LiOSV (space group P3m1, trigonal) by PET-OMat-S (machine-learned potential) (remark: doubtful: it relaxed to a cell whose proportions differ from the given one's by over 8%) → lowest optical phonon at the zone centre (negative if imaginary) 95.32 cm⁻¹